First-principles data

Within HSE06 on r2SCAN+rVV10 geometries, polar Pca2₁ Hf₀.₅Zr₀.₅O₂ containing Y on 6.25% of cation sites together with compensating O-site vacancies on 1.56% of O sites ((111) layer under equibiaxial strain of +1%, one Hf₁₅Zr₁₅Y₂O₆₃ special quasi-random cell, domain-wall-free polarization reversal through the tetragonal phase) (remark: not checked against measurements) is found to have a ΔE_sw (switching barrier) of 43.4 meV per formula unit.

Within r2SCAN+rVV10, Lu,Ta-codoped polar orthorhombic HfO₂ (Pca2₁) with 3.12% Lu and 3.12% Ta on the cation sites (stress-free, single Hf₃₀LuTaO₆₄ special quasirandom structure, lowest-barrier path found without constraints for polarization reversal in 32 formula units) (remark: not checked against measurements) is found to have a ΔE_sw (switching barrier) of 59.5 meV per formula unit.

Within PBEsol, wurtzite GaN with In on 33.3% of the cation sites ((0001) film at 0% biaxial strain, one quasi-random Ga32In16N48 cell, lowest unconstrained path found for polarization reversal in 48 formula units) (remark: not checked against measurements) is found to have a ΔE_sw (switching barrier) of 102.5 meV per formula unit.

In-doped wurtzite AlN with In on 8.33% of cation sites ((0001) film under +2% biaxial strain, one quasirandom Al₄₄In₄N₄₈ supercell, lowest of the unconstrained polarization-reversal paths found, 48 f.u. reversed) was studied in PBEsol (remark: not checked against measurements), where its ΔE_sw (switching barrier) equals 82.9 meV per formula unit.

wurtzite-type GaN with zinc substituted on 16.7% and zirconium on 16.7% of the cation sites (unstressed, one Ga₃₂Zn₈Zr₈N₄₈ SQS, uniform polarity inversion across the flat-layer hexagonal state) was studied in r2SCAN+rVV10 (remark: not checked against measurements), where its ΔE_sw (switching barrier) equals 279.0 meV per formula unit, its E_reversed − E_initial (dopants fixed in place) equals -4.1 meV per formula unit and its switched charge density along c divided by two (P_s) equals 121.3 μC cm⁻².

polar Pca2₁ HfO₂ containing Ba on 3.12% of cation sites together with compensating O-site vacancies on 1.56% of O sites ((001) film under +3% biaxial strain, one quasirandom Hf₃₁BaO₆₃ supercell, lowest of the unconstrained polarization-reversal paths found, 32 f.u. reversed) was studied in r2SCAN+rVV10 (remark: not checked against measurements), where its ΔE_sw (switching barrier) equals 43.0 meV per formula unit.

Within r²SCAN, Pca2₁ HfO₂ with 12.5% Sn on the cation sites (zero stress, single Hf₂₈Sn₄O₆₄ SQS, homogeneous polarization switching via the tetragonal phase) (remark: not checked against measurements; the tetragonal structure is no minimum here, so the path may pass by others) is found to have a ΔE_sw (switching barrier) of 75.1 meV per formula unit, an E_reversed − E_initial (dopants fixed in place) of 0.7 meV per formula unit and a switched charge density along c divided by two (P_s) of 47.7 μC cm⁻².

Within LDA, polar Pca2₁ orthorhombic HfO₂ ((111) film, -3% biaxial strain, homogeneous switching with exchange of the polar and spacer layers) (remark: not checked against measurements) is found to have a ΔE_sw (switching barrier) of 48.5 meV per formula unit and a switched charge density along c divided by two (P_s) of 62.5 μC cm⁻².

polar Pca2₁ ZrO₂ containing Al on 6.25% of cation sites together with compensating O-site vacancies on 1.56% of O sites ((001) film under -3% biaxial strain, one quasirandom Zr₃₀Al₂O₆₃ supercell, lowest of the unconstrained polarization-reversal paths found, 32 f.u. reversed) was studied in r2SCAN+rVV10 (remark: not checked against measurements), where its ΔE_sw (switching barrier) equals 31.7 meV per formula unit.

Pca2₁ Hf₀.₂₅Zr₀.₇₅O₂ with 3.12% Ce on the cation sites (zero stress, single Zr₂₄Hf₇CeO₆₄ SQS, homogeneous polarization switching via the tetragonal phase) was studied in HSE06 on r2SCAN+rVV10 geometries (remark: not checked against measurements), where its ΔE_sw (switching barrier) equals 43.4 meV per formula unit.

wurtzite-type AlN with calcium substituted on 12.5% and zirconium on 12.5% of the cation sites (stress-free, single Al₃₆Ca₆Zr₆N₄₈ special quasirandom structure, lowest-barrier path found without constraints for polarization reversal in 48 formula units) was studied in r2SCAN+rVV10 (remark: not checked against measurements), where its ΔE_sw (switching barrier) equals 54.4 meV per formula unit.

polar orthorhombic (Pca21) ZrO2 with Ge on 6.25% of the cation sites ((111) film at +2% biaxial strain, one quasi-random Zr30Ge2O64 cell, lowest unconstrained path found for polarization reversal in 32 formula units) was studied in HSE06 on r2SCAN+rVV10 geometries (remark: not checked against measurements; the polar phase is strongly distorted; the path passes a structure below both polar states), where its ΔE_sw (switching barrier) equals 0.9 meV per formula unit.

Within HSE06 on r2SCAN+rVV10 geometries, HfO₂ (polar orthorhombic, Pca2_1) co-doped with La on 6.25% and Y on 6.25% of cation sites, with charge-compensating vacancies on 3.12% of the O sublattice (zero stress, single Hf₂₈La₂Y₂O₆₂ SQS, homogeneous polarization switching via the tetragonal phase) (remark: not checked against measurements; includes an atom's hop to another site; the tetragonal structure is distorted) is found to have a ΔE_sw (switching barrier) of 27.0 meV per formula unit.

polar Pca2₁ Hf₀.₅Zr₀.₅O₂ containing Mg on 3.12% of cation sites together with compensating O-site vacancies on 1.56% of O sites ((001) thin film, in-plane biaxial strain 0%, one Zr₁₆Hf₁₅MgO₆₃ quasirandom supercell, homogeneous ferroelectric switching along the Pbcm path in which O²⁻ penetrates the cation planes) was studied in r2SCAN+rVV10 (remark: not checked against measurements), where its ΔE_sw (switching barrier) equals 145.9 meV per formula unit, its E_reversed − E_initial (dopants fixed in place) equals 0.6 meV per formula unit and its switched charge density along c divided by two (P_s) equals 66.3 μC cm⁻².

scandium-doped wurtzite ZnO (4.17% of the cation sites) with 2.08% compensating cation vacancies (unstressed, one Zn₄₅Sc₂O₄₈ SQS, uniform polarity inversion across the flat-layer hexagonal state) was studied in LDA (remark: not checked against measurements), where its ΔE_sw (switching barrier) equals 92.4 meV per formula unit and its E_reversed − E_initial (dopants fixed in place) equals 0.0 meV per formula unit.

Within r²SCAN, polar Pca2₁ ZrO₂ containing Mg on 3.12% of cation sites together with compensating O-site vacancies on 1.56% of O sites ((111) film under +2% biaxial strain, one quasirandom Zr₃₁MgO₆₃ supercell, lowest of the unconstrained polarization-reversal paths found, 32 f.u. reversed) (remark: not checked against measurements) is found to have a ΔE_sw (switching barrier) of 14.2 meV per formula unit.

Gd-doped wurtzite AlN with Gd on 16.7% of cation sites ((0001) film under +3% biaxial strain, one quasirandom Al₄₀Gd₈N₄₈ supercell, lowest of the unconstrained polarization-reversal paths found, 48 f.u. reversed) was studied in LDA (remark: not checked against measurements), where its ΔE_sw (switching barrier) equals 54.7 meV per formula unit.

Within r2SCAN+rVV10, Ge-doped, O-deficient polar orthorhombic Pca2_1 ZrO₂ with Ge on 3.12% of cation sites and uncompensated vacancies on 1.56% of O sites (zero stress, single Zr₃₁GeO₆₃ SQS, homogeneous polarization switching via the tetragonal phase) (remark: not checked against measurements) is found to have a ΔE_sw (switching barrier) of 33.6 meV per formula unit, an E_reversed − E_initial (dopants fixed in place) of 26.2 meV per formula unit and a switched charge density along c divided by two (P_s) of 47.3 μC cm⁻².

Within LDA, Gd-doped wurtzite Al₀.₆₇Sc₀.₃₃N with Gd on 8.33% of cation sites (unstressed, one Al₂₈Sc₁₆Gd₄N₄₈ SQS, uniform polarity inversion across the flat-layer hexagonal state) (remark: not checked against measurements) is found to have a ΔE_sw (switching barrier) of 67.3 meV per formula unit and an E_reversed − E_initial (dopants fixed in place) of 5.2 meV per formula unit.

wurtzite-type AlN with zinc substituted on 8.33% and titanium on 8.33% of the cation sites (stress-free, single Al₄₀Zn₄Ti₄N₄₈ special quasirandom structure, lowest-barrier path found without constraints for polarization reversal in 48 formula units) was studied in LDA (remark: not checked against measurements), where its ΔE_sw (switching barrier) equals 81.6 meV per formula unit.

Within HSE06 on r2SCAN+rVV10 geometries, Hf₀.₅Zr₀.₅O₂ (polar orthorhombic, Pca2_1) co-doped with Gd on 3.12% and Ga on 3.12% of cation sites, with charge-compensating vacancies on 1.56% of the O sublattice (zero stress, single Hf₁₅Zr₁₅GdGaO₆₃ SQS, homogeneous polarization switching via Pbcm, O ions crossing the cation planes) (remark: not checked against measurements) is found to have a ΔE_sw (switching barrier) of 164.4 meV per formula unit.

Within HSE06 on r2SCAN+rVV10 geometries, Y-doped wurtzite Al₀.₆₇Sc₀.₃₃N with Y on 8.33% of cation sites ((0001) film, 0% biaxial strain, Al₂₈Sc₁₆Y₄N₄₈ SQS cell, homogeneous polarization switching via the h-BN-like structure) (remark: not checked against measurements) is found to have a ΔE_sw (switching barrier) of 220.3 meV per formula unit.

Sc-doped wurtzite AlN with Sc on 27.1% of cation sites (unstressed, one Al₃₅Sc₁₃N₄₈ SQS, uniform polarity inversion across the flat-layer hexagonal state) was studied in HSE06 on r2SCAN+rVV10 geometries (remark: not checked against measurements), where its ΔE_sw (switching barrier) equals 105.4 meV per formula unit.

Within PBEsol, the polar Pca2₁ phase of HfO₂ with 3.12 cat.% V and N on 1.56% of anion sites (stress-free, single Hf₃₁VO₆₃N special quasirandom structure, lowest-barrier path found without constraints for polarization reversal in 32 formula units) (remark: not checked against measurements) is found to have a ΔE_sw (switching barrier) of 58.7 meV per formula unit.

Pca2₁ HfO₂ with 6.25% Ce on the cation sites ((111) thin film, in-plane biaxial strain -1%, one Hf₃₀Ce₂O₆₄ quasirandom supercell, homogeneous ferroelectric switching along the Pbcm path in which O²⁻ penetrates the cation planes) was studied in HSE06 on r2SCAN+rVV10 geometries (remark: not checked against measurements), where its ΔE_sw (switching barrier) equals 184.3 meV per formula unit.

B-doped wurtzite GaN with B on 6.25% of cation sites (unstressed, one Ga₄₅B₃N₄₈ SQS, uniform polarity inversion across the flat-layer hexagonal state) was studied in r2SCAN+rVV10 (remark: not checked against measurements), where its ΔE_sw (switching barrier) equals 454.0 meV per formula unit and its E_reversed − E_initial (dopants fixed in place) equals 0.0 meV per formula unit.

polar Pca2₁ Hf₀.₅Zr₀.₅O₂ containing Ga on 6.25% of cation sites together with compensating O-site vacancies on 1.56% of O sites ((111) thin film, in-plane biaxial strain 0%, one Hf₁₅Zr₁₅Ga₂O₆₃ quasirandom supercell, homogeneous ferroelectric switching along the Pbcm path in which O²⁻ penetrates the cation planes) was studied in HSE06 on r2SCAN+rVV10 geometries (remark: not checked against measurements), where its ΔE_sw (switching barrier) equals 170.3 meV per formula unit.

Within LDA, germanium-doped wurtzite GaN (18.8% of the cation sites) with 6.25% compensating cation vacancies (unstressed, one Ga₃₆Ge₉N₄₈ SQS, uniform polarity inversion across the flat-layer hexagonal state) (remark: not checked against measurements) is found to have a ΔE_sw (switching barrier) of 386.9 meV per formula unit, an E_reversed − E_initial (dopants fixed in place) of 7.7 meV per formula unit and a switched charge density along c divided by two (P_s) of 137.7 μC cm⁻².

polar Pca2₁ HfO₂ containing Mn on 3.12% of cation sites together with compensating O-site vacancies on 1.56% of O sites (zero stress, single Hf₃₁MnO₆₃ SQS, homogeneous polarization switching via the tetragonal phase) was studied in LDA (remark: not checked against measurements), where its ΔE_sw (switching barrier) equals 62.7 meV per formula unit, its E_reversed − E_initial (dopants fixed in place) equals 10.5 meV per formula unit and its switched charge density along c divided by two (P_s) equals 52.9 μC cm⁻².

ZnO (wurtzite, [V_O] = 4.17% of O sites, uncompensated) (zero stress, Zn₄₈O₄₆ supercell, lowest-energy unconstrained polarization switching path found for 48 formula units) was studied in r²SCAN (remark: not checked against measurements), where its ΔE_sw (switching barrier) equals 57.7 meV per formula unit.

Within PBEsol, wurtzite Al0.75Sc0.25N with La on 8.33% of the cation sites (stress-free, one quasi-random Al32Sc12La4N48 cell, lowest unconstrained path found for polarization reversal in 48 formula units) (remark: not checked against measurements) is found to have a ΔE_sw (switching barrier) of 56.6 meV per formula unit.

Within r2SCAN+rVV10, Pca21-phase Hf₀.₅Zr₀.₅O₂ with Mo on 12.5% and vacancies on 6.25% of the cation sites, the vacancies compensating the dopant charge (zero stress, single Zr₁₄Hf₁₂Mo₄O₆₄ SQS, homogeneous polarization switching via the tetragonal phase) (remark: not checked against measurements; the tetragonal structure is distorted) is found to have a ΔE_sw (switching barrier) of 61.1 meV per formula unit, an E_reversed − E_initial (dopants fixed in place) of 20.8 meV per formula unit and a switched charge density along c divided by two (P_s) of 35.4 μC cm⁻².